Computed values

According to PET-MAD-S 1.6 (machine-learned potential), K2PtSeS (Pmmm) (1 + 1 superlattice) has a volume per atom of 25.7 Å^3/atom.